In experiments on undoped ScN (Fm-3m), the band gap is 0.9 eV. According to HSE06, Lu replacing Sc (Lu_Sc) in rock salt scandium(III) nitride (1/16 substitution) has a calculated largest eigenvalue gap in the neighborhood of the Fermi level of 0.891 eV and a calculated occupied-unoccupied gap of 0.891 eV.
At the PBEsol level, the (110) surface of RuCu2Al3 [P4/mmm] (12.8 Å film) shows a vacuum work function of 4.72 eV.
At the r2SCAN level, In2Al2PSb3 [Cm] shows a calculated E_g (direct) of 0.603 eV.
At the EAM (force field) level, a (1 1 0)-oriented Fe2Pd3Au surface [P4/mmm] (7.7 Å thick film) shows a specific surface energy of 1.56 J/m^2.